Calculated properties

With DFT (PBEsol), we obtain for a (100) slab of RuSn2 (space group I4/mcm) (15.9 Å slab) an E_vac − EF of 4.35 eV. With r2SCAN+D3(BJ), we obtain for the (100) surface of Zr3GeO (space group Cmcm) (5.3 Å film) an E_vac − EF of 3.29 eV. With DFT (PBEsol), we obtain for the (100) surface of Sc2Cu2In (space group P4/mbm) (14.3 Å film) an E_vac − EF of 3.49 eV. Calculations on a (110) slab of YIrGe (space group Pnma) (5.4 Å slab) with HSE06 hybrid DFT yield an E_vac − EF of 3.54 eV. Calculations on a (110) slab of Ti2FePt (space group P4/mmm) (6.0 Å slab) with mBEEF yield an E_vac − EF of 4.51 eV. With HSE06 hybrid DFT, we obtain for a (110) slab of NiCuTe (space group F-43m) (6.1 Å slab) an E_vac − EF of 4.91 eV. Calculations on the (0001) surface of RhNi3 (space group P63/mmc) (8.2 Å film) with v2-sregTM yield an E_vac − EF of 5.09 eV. Calculations on an As substitutional on Se in a sheet of NbMoS3Se (sublattice concentration 1/6) with r2SCAN meta-GGA (remark: doubtful) yield an E_vac − EF of 5.89 eV. With DFT (PBEsol), we obtain for the (010) surface of TaNbNi2Al4 (space group Cm) (5.6 Å film) an E_vac − EF of 4.37 eV. With DFT (PBEsol), we obtain for a (11-20) slab of SrIrCoO6 (space group P312) (10.1 Å slab) an E_vac − EF of 5.77 eV. With DFT (PBEsol), we obtain for a (001)-cut slab of Ti2NbGe6 (approximately 14 Å in thickness, {0001}-oriented in the parent hexagonal frame, hafnium in place of the outermost titanium) an E_vac − EF of 3.82 eV. With r2SCAN meta-GGA, we obtain for a (101) slab of Nb5IrRh4 (space group P4/mmm) (8.4 Å slab) an E_vac − EF of 4.11 eV. Calculations on a (100) slab of CaMg5Ga2 (space group Immm) (10.1 Å slab) with BEEF-vdW yield an E_vac − EF of 3.59 eV. With r2SCAN meta-GGA, we obtain for a (100) slab of Fe2Pd8Al (space group C2/m) (19.8 Å slab) an E_vac − EF of 4.32 eV. Calculations on the (11-20) surface of Au2SnBi (space group P-6m2) (6.7 Å film) with r2SCAN meta-GGA yield an E_vac − EF of 4.48 eV. Calculations on an ultrathin sheet of Nb3Br8 with rev-vdW-DF2 (remark: doubtful) yield an E_vac − EF of 4.59 eV.